Relaxed structures from a DFT study of Cu(acac)2 adsorbed on Al-terminated θ-CuAl2(001) precovered with 5.5 C2H5 per nm²

They can include metastable forms and reference structures, such as a clean host or a free molecule. Learned potentials proposed many of the starting structures, and made any amorphous part.

A slab (Al80C30Cu31H64O4), relaxed in rev-vdW-DF2 with the first 60 atoms held:
209
Lattice="13.5152 0 0 0 13.5152 0 0 0 27.5" pbc="T T F"
Al 2.275 0.068 6
Al 5.474 0.428 6
Al 13.447 2.275 6
Al 3.131 2.635 6
Al 7.681 2.771 6
Al 10.88 3.131 6
Al 5.338 4.978 6
Al 8.537 5.338 6
Al 13.087 5.474 6
Al 2.771 5.834 6
Al 10.744 7.681 6
Al 0.428 8.041 6
Al 4.978 8.177 6
Al 8.177 8.537 6
Al 2.635 10.384 6
Al 5.834 10.744 6
Al 10.384 10.88 6
Al 0.068 11.24 6
Al 8.041 13.087 6
Al 11.24 13.447 6
Cu 0 0 7.218
Cu 9.461 1.352 7.218
Cu 5.406 2.703 7.218
Cu 1.352 4.055 7.218
Cu 10.812 5.406 7.218
Cu 6.758 6.758 7.218
Cu 2.703 8.109 7.218
Cu 12.164 9.461 7.218
Cu 8.109 10.812 7.218
Cu 4.055 12.164 7.218
Al 3.987 0.924 8.435
Al 7.186 1.284 8.435
Al 11.736 1.419 8.435
Al 1.419 1.779 8.435
Al 9.393 3.627 8.435
Al 12.591 3.987 8.435
Al 3.627 4.122 8.435
Al 6.826 4.482 8.435
Al 1.284 6.33 8.435
Al 4.482 6.69 8.435
Al 9.033 6.826 8.435
Al 12.232 7.186 8.435
Al 6.69 9.033 8.435
Al 9.889 9.393 8.435
Al 0.924 9.529 8.435
Al 4.122 9.889 8.435
Al 12.096 11.736 8.435
Al 1.779 12.096 8.435
Al 6.33 12.232 8.435
Al 9.529 12.591 8.435
Cu 0 0 9.653
Cu 9.461 1.352 9.653
Cu 5.406 2.703 9.653
Cu 1.352 4.055 9.653
Cu 10.812 5.406 9.653
Cu 6.758 6.758 9.653
Cu 2.703 8.109 9.653
Cu 12.164 9.461 9.653
Cu 8.109 10.812 9.653
Cu 4.055 12.164 9.653
Al 4.998 8.161 10.731
Al 8.254 8.525 10.743
Al 2.525 10.37 10.709
Al 5.842 10.674 10.742
Al 5.5 0.446 10.793
Al 7.723 2.82 10.812
Al 2.773 5.812 10.808
Al 13.493 11.231 10.812
Al 8.042 13.098 10.787
Al 2.263 0.161 10.88
Al 13.385 2.263 10.907
Al 3.15 2.688 10.895
Al 5.31 5.012 10.855
Al 8.672 5.444 10.913
Al 13.104 5.46 10.853
Al 10.856 7.648 10.902
Al 0.436 8.018 10.872
Al 10.411 10.902 10.916
Al 11.199 13.461 10.935
Al 10.873 3.153 11.036
Cu 1.327 3.992 12.106
Cu 6.851 6.88 12.078
Cu 2.748 8.065 12.073
Cu 8.077 10.75 12.051
Cu 4.022 12.159 12.079
Cu 13.448 13.485 12.122
Cu 9.41 1.363 12.207
Cu 5.386 2.72 12.202
Cu 12.237 9.412 12.228
Cu 10.913 5.472 12.278
Al 7.111 4.567 12.83
Al 4.254 9.848 12.829
Al 1.689 11.781 12.834
Al 9.803 9.155 12.939
Al 6.368 12.343 12.885
Al 9.263 12.566 13.232
Al 4.142 0.805 13.251
Al 11.695 1.31 13.344
Al 1.364 1.705 13.266
Al 1.624 6.259 13.273
Al 4.8 7.128 13.269
Al 7.243 1.313 13.528
Al 9.512 3.614 13.457
Al 12.944 4.631 13.541
Al 6.929 9.075 13.515
Al 12.417 11.583 13.494
Al 3.325 3.7 13.552
Al 8.93 6.712 13.598
Al 0.987 9.086 13.565
Al 12.162 7.302 13.686
O 3.092 5.433 14.176
Cu 5.936 3.415 14.463
C 4.228 6.056 14.912
H 1.71 13.432 14.907
O 4.476 0.532 15.011
C 1.26 0.903 15.143
H 0.177 0.706 15.152
H 2.806 9.363 15.247
H 8.77 9.875 15.2
H 10.487 10.34 15.24
H 6.319 10.776 15.233
H 3.481 11.624 15.197
C 9.095 12.027 15.172
H 11.294 13.481 15.229
C 11.24 1.065 15.314
H 10.165 1.308 15.251
O 3.533 3.149 15.305
H 7.183 7.165 15.323
H 5.159 9.474 15.261
O 7.283 1.248 15.422
C 9.899 3.951 15.392
H 10.116 5.031 15.402
C 1.732 9.563 15.426
C 6.24 9.678 15.385
H 1.664 10.659 15.409
H 8.017 12.169 15.357
C 13.181 4.23 15.497
H 7.731 5.517 15.457
C 8.096 6.554 15.454
H 13.271 10.566 15.474
C 12.761 11.536 15.504
H 0.059 12.28 15.506
H 13.202 3.134 15.587
H 10.862 3.465 15.557
C 5.034 4.982 15.613
H 2.893 7.574 15.636
C 11.696 7.865 15.588
H 10.612 8.058 15.555
H 12.151 8.87 15.63
C 9.48 10.62 15.588
H 9.614 12.763 15.794
C 4.767 13.137 15.885
C 4.491 3.754 16.013
H 1.791 4.324 16.001
H 12.255 4.561 15.978
H 0.984 5.898 16.014
C 3.66 6.909 16.036
C 0.853 4.83 16.245
C 3.752 12.085 16.162
H 7.892 3.704 16.277
H 5.791 5.402 16.28
C 7.057 0.498 16.457
C 1.703 1.339 16.534
C 8.96 3.572 16.526
H 4.449 7.529 16.489
H 2.791 1.401 16.611
H 2.834 12.526 16.577
C 5.953 13.16 16.615
C 11.755 1.425 16.709
H 9.491 10.494 16.684
H 1.301 2.32 16.816
H 9.091 2.52 16.777
H 3.211 6.287 16.829
C 8.722 6.87 16.808
C 1.339 9.095 16.829
C 6.585 9.354 16.838
H 4.124 11.309 16.842
H 12.775 1.071 16.889
H 11.736 2.499 16.926
H 11.586 6.12 16.921
C 12.023 7.126 16.886
H 9.049 7.916 16.89
H 1.377 8.005 16.948
C 12.053 11.597 16.863
H 11.226 12.314 16.923
H 9.593 6.242 17.015
H 13.1 7.013 17.04
H 6.453 8.287 17.066
H 0.32 9.409 17.095
H 7.615 9.617 17.108
H 5.002 2.021 17.214
H 11.655 10.614 17.151
H 1.345 0.615 17.292
H 9.063 0.641 17.258
C 4.865 3.105 17.317
H 0.708 4.756 17.34
H 9.16 4.155 17.443
H 6.011 12.459 17.448
H 11.128 0.94 17.48
H 5.92 9.909 17.527
C 8.029 0.54 17.604
H 8.003 6.695 17.63
H 2.017 9.528 17.588
H 12.778 11.886 17.644
H 5.771 3.558 17.74
H 11.626 7.676 17.759
H 4.034 3.265 18.027
H 7.804 1.409 18.245
H 7.942 13.15 18.219

A slab (Al80C20Cu30H50), relaxed in rev-vdW-DF2 with the first 60 atoms held:
180
Lattice="13.5152 0 0 0 13.5152 0 0 0 27.5" pbc="T T F"
Al 2.275 0.068 6
Al 5.474 0.428 6
Al 13.447 2.275 6
Al 3.131 2.635 6
Al 7.681 2.771 6
Al 10.88 3.131 6
Al 5.338 4.978 6
Al 8.537 5.338 6
Al 13.087 5.474 6
Al 2.771 5.834 6
Al 10.744 7.681 6
Al 0.428 8.041 6
Al 4.978 8.177 6
Al 8.177 8.537 6
Al 2.635 10.384 6
Al 5.834 10.744 6
Al 10.384 10.88 6
Al 0.068 11.24 6
Al 8.041 13.087 6
Al 11.24 13.447 6
Cu 0 0 7.218
Cu 9.461 1.352 7.218
Cu 5.406 2.703 7.218
Cu 1.352 4.055 7.218
Cu 10.812 5.406 7.218
Cu 6.758 6.758 7.218
Cu 2.703 8.109 7.218
Cu 12.164 9.461 7.218
Cu 8.109 10.812 7.218
Cu 4.055 12.164 7.218
Al 3.987 0.924 8.435
Al 7.186 1.284 8.435
Al 11.736 1.419 8.435
Al 1.419 1.779 8.435
Al 9.393 3.627 8.435
Al 12.591 3.987 8.435
Al 3.627 4.122 8.435
Al 6.826 4.482 8.435
Al 1.284 6.33 8.435
Al 4.482 6.69 8.435
Al 9.033 6.826 8.435
Al 12.232 7.186 8.435
Al 6.69 9.033 8.435
Al 9.889 9.393 8.435
Al 0.924 9.529 8.435
Al 4.122 9.889 8.435
Al 12.096 11.736 8.435
Al 1.779 12.096 8.435
Al 6.33 12.232 8.435
Al 9.529 12.591 8.435
Cu 0 0 9.653
Cu 9.461 1.352 9.653
Cu 5.406 2.703 9.653
Cu 1.352 4.055 9.653
Cu 10.812 5.406 9.653
Cu 6.758 6.758 9.653
Cu 2.703 8.109 9.653
Cu 12.164 9.461 9.653
Cu 8.109 10.812 9.653
Cu 4.055 12.164 9.653
Al 2.291 0.148 10.705
Al 13.37 2.339 10.699
Al 7.723 2.81 10.737
Al 5.023 8.191 10.712
Al 5.539 0.406 10.845
Al 0.395 8.013 10.779
Al 8.16 8.52 10.829
Al 2.587 10.354 10.837
Al 5.861 10.745 10.84
Al 10.362 10.845 10.839
Al 0.068 11.191 10.8
Al 11.223 13.409 10.802
Al 3.141 2.727 10.884
Al 10.82 3.185 10.872
Al 5.348 4.976 10.873
Al 8.585 5.378 10.878
Al 13.045 5.427 10.887
Al 2.786 5.825 10.851
Al 10.759 7.633 10.851
Al 8.042 13.082 10.877
Cu 9.525 1.343 12.095
Cu 2.642 8.093 12.082
Cu 12.175 9.409 12.132
Cu 4.081 12.046 12.12
Cu 13.458 13.482 12.072
Cu 5.331 2.699 12.179
Cu 1.378 4.092 12.197
Cu 6.822 6.727 12.183
Cu 8.028 10.791 12.23
Cu 10.828 5.389 12.262
Al 3.809 0.783 12.943
Al 11.899 1.692 12.92
Al 7.134 4.274 12.944
Al 9.776 9.089 12.923
Al 4.372 9.594 12.902
Al 1.728 12.039 12.911
Al 7.236 1.317 13.05
Al 1.278 1.734 13.005
Al 0.98 6.459 12.954
Al 4.486 6.655 12.996
Al 12.098 11.678 13.096
Al 9.643 12.524 13.062
Al 0.828 9.244 13.461
Al 9.739 3.387 13.612
Al 12.74 4.281 13.616
Al 8.928 6.409 13.625
Al 11.889 7.36 13.625
Al 3.359 3.33 13.736
Al 6.958 8.806 13.671
Al 6.043 11.585 13.652
H 3.05 5.694 14.905
C 4.083 6.08 14.851
C 7.302 0.847 14.987
H 2.441 10.172 15.125
H 8.335 1.132 15.226
H 4.75 5.258 15.157
H 7.254 13.283 15.192
C 1.38 9.909 15.316
H 10.298 0.724 15.493
H 6.196 2.654 15.516
H 8.67 8.87 15.545
H 10.487 9.662 15.46
H 7.735 10.329 15.49
H 0.875 10.884 15.46
H 4.445 12.348 15.457
C 9.995 2.912 15.582
C 12.907 4.584 15.612
C 8.765 6.061 15.615
C 11.707 7.829 15.593
H 3.559 8.082 15.55
C 7.631 9.231 15.563
H 12.216 9.964 15.594
H 4.882 10.662 15.616
C 5.319 11.678 15.567
H 11.792 1.655 15.668
H 3.443 1.844 15.734
C 3.119 2.899 15.72
H 7.364 4.382 15.683
H 0.723 6.32 15.678
H 5.324 1.16 15.845
H 2.02 2.842 15.838
C 4.232 7.255 15.819
H 5.252 7.654 15.797
C 6.323 1.618 15.864
H 11.984 5.097 15.927
H 9.653 5.481 15.907
H 6.604 5.963 15.903
C 11.413 9.291 15.933
C 10.728 1.624 15.966
H 8.976 2.901 16.007
H 1.528 4.781 15.974
H 10.941 7.181 16.041
H 12.862 3.578 16.067
H 10.498 3.758 16.068
C 7.505 5.378 16.135
H 8.88 7.035 16.111
H 12.655 7.531 16.064
C 0.602 5.333 16.156
H 1.634 8.069 16.506
C 1.296 9.107 16.623
H 4.825 3.725 16.834
H 6.647 1.666 16.918
C 3.734 3.625 16.919
H 4.013 6.969 16.863
C 7.019 8.87 16.918
H 7.069 11.598 16.922
C 6.037 11.976 16.889
H 0.271 9.077 17.013
H 5.989 9.235 17.03
H 11.291 9.447 17.02
H 10.709 1.452 17.056
H 3.326 4.636 17.053
H 7.005 7.787 17.095
H 6.08 13.049 17.099
H 7.53 5.23 17.23
H 0.53 5.512 17.244
H 1.927 9.568 17.402
H 7.608 9.319 17.737
H 5.502 11.51 17.733
H 3.532 3.07 17.851
